Computed values

Ti₃Nb₂Mn₃ (Immm, orthorhombic) by r2SCAN → cell volume per atom 15.4 Å3/atom
scheelite-type NaErW₂O₈ (I4̄, tetragonal) by r2SCAN → cell volume per atom 12.4 Å3/atom
Na₆Ni₃MnSb₂O₁₂ (P2, monoclinic) by r²SCAN+U → cell volume per atom 11.0 Å3/atom
Rb2CdGeI6 (R-3) by r²SCAN+rVV10 → cell volume per atom 39.8 Å3/atom
Sc₅SnSi₂ (I4/mcm, tetragonal) by r2SCAN → cell volume per atom 20.9 Å3/atom
CsTb₅S₈ (C2/m, monoclinic) by r²SCAN+rVV10 → cell volume per atom 27.2 Å3/atom
RbTlI₂ (R3̄m, rhombohedral) by r²SCAN+rVV10 → cell volume per atom 45.4 Å3/atom
Pb₄InSb₃O₁₃ (R3m, rhombohedral) by r2SCAN → cell volume per atom 14.3 Å3/atom
Y₂Pt₃AgAl₄ (P4̄m2, tetragonal) by r2SCAN → cell volume per atom 18.6 Å3/atom
C₁₆H₁₂N₂S (P1̄, triclinic) by r²SCAN+rVV10 → cell volume per atom 10.1 Å3/atom
Pt2Au3 (R-3m) by r2SCAN → cell volume per atom 16.5 Å3/atom
Y3AlTe6 (Cmc21) by r²SCAN+rVV10 → cell volume per atom 32.2 Å3/atom